monoclinic Al$_3$Cu$_2$La$_3$ (P2$_1$/m), substitutional Zn impurity at the Al site (Zn$_{\mathrm{Al}}$) (9-fold site), 1 of 12 replaced by DFT (LDA) (remark: doubtful: it includes the strain energy of another functional's geometry) → substitution energy 0.20 eV
orthorhombic CdGeRb$_2$ (Cmcm), substitutional Bi impurity at the Ge site (Bi$_{\mathrm{Ge}}$), 1 of 8 replaced by DFT (r2SCAN) (remark: doubtful) → substitution energy -0.66 eV
monoclinic GaGeSnY$_2$ (P2$_1$/m), substitutional Al impurity at the Ga site (Al$_{\mathrm{Ga}}$), 1 of 6 replaced by PET-OMAD-S (machine-learned potential) → substitution energy 0.44 eV
Fe3Ge (Fm-3m), Ni substituting for Ge, 1 in 8 by PET-OMat-S (machine-learned potential) → substitution energy 0.86 eV
rhombohedral BeCdMg$_2$S$_4$ (R3m), substitutional Ag impurity at the Cd site (Ag$_{\mathrm{Cd}}$) (site 1 of 2), 1 of 6 replaced by r2SCAN+rVV10 (remark: doubtful: it includes the strain energy of another functional's geometry) → substitution energy 2.10 eV
orthorhombic CGe$_2$Si$_5$ (Amm2), substitutional N impurity at the C site (N$_{\mathrm{C}}$), 1 of 4 replaced by hybrid DFT (HSE06) → substitution energy -0.80 eV
triclinic Ba$_2$N$_3$P (P$\bar{1}$), substitutional Sr impurity at the Ba site (Sr$_{\mathrm{Ba}}$) (11-fold site), 1 of 12 replaced by hybrid DFT (HSE06) → substitution energy -0.17 eV
Ti2GeN (R-3m), Si substituting for Ge, 1 in 7 by MACE-MPA-0 (machine-learned potential) → substitution energy 0.07 eV
Ga2S2Te (I41md), Br substituting for Te, 1 in 6 by DFT-PBEsol (remark: doubtful) → substitution energy 0.42 eV
orthorhombic BaGa$_2$O$_4$ (Ama2), substitutional Ge impurity at the Ga site (Ge$_{\mathrm{Ga}}$), 1 of 12 replaced by DFT-PBEsol → substitution energy 1.74 eV
trigonal Mo$_3$S$_6$Se$_2$Sn (P3m1), substitutional As impurity at the S site (As$_{\mathrm{S}}$) (site 2 of 6), 1 of 18 replaced by rVV10 → substitution energy 1.55 eV
tetragonal LuPt$_2$Si$_2$ (P4/nmm), substitutional Y impurity at the Lu site (Y$_{\mathrm{Lu}}$), 1 of 8 replaced by DFT-PBEsol → substitution energy -0.45 eV
Nb2AsP (C2), Mo substituting for Nb (site 5 of 5), 1 in 16 by DFT-PBEsol → substitution energy 0.92 eV
calcium-intercalated graphite (C$_6$Ca), substitutional Zr impurity at the Ca site (Zr$_{\mathrm{Ca}}$), 1 of 8 replaced by vdW-DF2 (remark: doubtful: it includes the strain energy of another functional's geometry) → substitution energy 1.63 eV
monoclinic Bi$_3$SbSe$_3$Te$_3$ (Cm), substitutional As impurity at the Bi site (As$_{\mathrm{Bi}}$) (site 1 of 3), 1 of 12 replaced by DFT (LDA) (remark: doubtful: it includes the strain energy of another functional's geometry) → substitution energy 0.65 eV
monoclinic AuCl$_2$IRb$_4$ (P2/m), substitutional Br impurity at the Cl site (Br$_{\mathrm{Cl}}$) (site 2 of 2), 1 of 8 replaced by vdW-DF2 (remark: doubtful: it includes the strain energy of another functional's geometry) → substitution energy 0.30 eV
trigonal IrLaSn (P31m), substitutional In impurity at the Sn site (In$_{\mathrm{Sn}}$), 1 of 9 replaced by hybrid DFT (HSE06) → substitution energy 0.48 eV
trigonal ordered SnS$_{1.5}$Te$_{0.5}$ (P3m1), substitutional Sb impurity at the Te site (Sb$_{\mathrm{Te}}$), 1 of 4 replaced by rev-vdW-DF2 → substitution energy 0.37 eV
rhombohedral Au$_5$Sn (R32), substitutional Nb impurity at the Au site (Nb$_{\mathrm{Au}}$) (next to 10 Au and 2 Sn), 1 of 20 replaced by r2SCAN+rVV10 (remark: doubtful: it includes the strain energy of another functional's geometry) → substitution energy 0.19 eV
orthorhombic B$_2$CoMn$_2$ (Cmmm), substitutional Ni impurity at the Co site (Ni$_{\mathrm{Co}}$), 1 of 6 replaced by DFT (r2SCAN) → substitution energy 0.31 eV
monoclinic AlTa$_6$W$_5$ (C2/m), substitutional Re impurity at the W site (Re$_{\mathrm{W}}$) (site 3 of 3), 1 of 10 replaced by DFT-PBEsol → substitution energy -0.67 eV
Al3PSb2 (P3m1), Si substituting for P (site 2 of 2), 1 in 8 by DFT (LDA) (remark: doubtful: it includes the strain energy of another functional's geometry) → substitution energy 1.64 eV
Na2TlAs (P21/m), Pb substituting for Na (next to 4 As, 5 Na and 3 Tl), 1 in 24 by hybrid DFT (HSE06) (remark: doubtful: it includes the strain energy of another functional's geometry) → substitution energy 1.16 eV
tetragonal NbRh (P4/mmm), substitutional Na impurity at the Nb site (Na$_{\mathrm{Nb}}$), 1 of 16 replaced by r2SCAN+rVV10 (remark: doubtful) → substitution energy 2.39 eV